First-principles data

PBEsol gives Zn3HgS4 in P3m1, #156 a ΔHf of -0.65 eV atom⁻¹.
revPBE predicts that InGa in R-3m has a ΔHf of 0.04 eV atom⁻¹.